Q: What does r2SCAN+rVV10 give for the reaction SiCl2(g) → SiCl2* (addition to dangling bonds; the Si atom bridges the two sites) at the two atoms of one dimer (bare Ge and bare Ge) on clean Si(001)-(2×1) (2.36 nm² cell)?
A: The ΔZPE of reaction (separated reactants → product) is 0.07 eV.

Task: estimate the r2SCAN+rVV10 result for the reaction SiH2Cl* → SiH2* + Cl* (decomposition of an adsorbed fragment; the group's Cl moves to a surface Si atom that is three or more bonds from its site, and its Si atom bonds to a surface Si atom that is two bonds from its site) at the two atoms of one dimer (Si-SiH2Cl and Si-Cl) on otherwise clean Si(001)-2x1 strained in plane by +3.0% (2.51 nm² cell) (remark: a bare dimer is flat rather than buckled in some state; on this stretched face a flat dimer may be lower; the path was followed in a higher electronic state).
Answer: zero-point energy correction to the reaction energy 0.00 eV